| Compound | Method | Remark | Hole barrier [eV] |
|---|---|---|---|
| Zr$_{3}$Ir on an amorphous SiO$_{2}$ substrate | r2SCAN with HSE06 band edges | a learned potential made the glass; doubtful | 5.686 |
| amorphous Al$_{0.6}$Mg$_{0.4}$O$_{0.95}$N$_{0.24}$/4H-SiC heterojunction | r2SCAN with hybrid band edges | a learned potential made the glass | 1.833 |